Calculated properties

PET-OMat-S (machine-learned potential) run on orthorhombic ZrNiSi (Imm2, No. 44) finished: E_f = -0.88 eV atom⁻¹